Simulation summary

1. hydroxylated (101) surface of α-cristobalite SiO₂, 4.9 OH nm⁻², all single silanols, reaction O-Ni(acac)* + H2O → O-Ni(OH)* + Hacac (co-reactant's ligand exchange; following O-H* + Ni(acac)2 → O-Ni(acac)* + Hacac; the grafted Ni is bonded to one O and one OH of the surface), 1.63 nm² supercell: transition-state theory on ωB97M-V//r2SCAN+rVV10 (remark: r2SCAN+rVV10 missed its lab check on barriers; the products lie above the transition state; the saddle may be that of another motion) log10 of the rate constant of crossing the barrier in s⁻¹ (from the adsorbed state, 300 °C) -2.2, log10 of the rate constant of crossing the barrier in s⁻¹ (from the adsorbed state, 400 °C) 0.0